Calculated properties

At the transition-state theory on ωB97M-V//r2SCAN+rVV10 level, HfCl4 adsorbed on Si0.5Ge0.5(100)-(2×1), with one H on each dimer atom (1.22 nm² cell, gas at 10 Pa) (remark: not checked against measurements; one random arrangement of the alloy) shows a log10 of the fractional coverage of physisorbed or chemisorbed intact molecules in equilibrium with the gas at 250 °C, not counting reactions of -7.1.
At the transition-state theory on ωB97M-V//r2SCAN+rVV10 level, diethyl disulfide adsorbed on amorphous Al2O3 with 7.2 OH per nm² (1.11 nm² cell, gas at 10 Pa) (remark: not checked against measurements; one patch of a glass that a learned potential made; the slab has a lower form) shows a log10 of the fractional coverage of physisorbed or chemisorbed intact molecules in equilibrium with the gas at 250 °C, not counting reactions of -3.1.
According to transition-state theory on optB88-vdW//r2SCAN+rVV10, Mo(CO)6 adsorbed on a full inhibitor layer of (dimethylamino)trimethylsilane (bound by SiMe3(NMe2) → SiC5H14N* + ½ H2; 2.0 per nm²), less one molecule per cell, on pristine Mo(110) (1.54 nm² slab cell, gas phase at 10 Pa) (remark: not checked against measurements; the adsorbed molecule has taken so much charge that it has all but reacted; with estimated vibrations) has a log10 of the fractional coverage of physisorbed or chemisorbed intact molecules in equilibrium with the gas at 250 °C, not counting reactions of 0.0.
According to transition-state theory on HSE06-D3(BJ)//r2SCAN+rVV10, tetrakis(dimethylamido)hafnium adsorbed on a full inhibitor layer of butylphosphonic acid (bound by BuPO3H2 + OH* → PC4H10O3* + H2O; 3.4 per nm²), less one molecule per cell, on amorphous TiO<sub>2</sub> film surface with an areal OH density of 4.1/nm² (1.46 nm² slab cell, gas phase at 10 Pa) (remark: not checked against measurements; a better pose may have been missed; one patch of a glass that a learned potential made; the adsorbed precursor has a lower state, perhaps behind a barrier; the reference layer relaxed to a lower form; with estimated vibrations) has a log10 of the fractional coverage of physisorbed or chemisorbed intact molecules in equilibrium with the gas at 250 °C, not counting reactions of -12.9.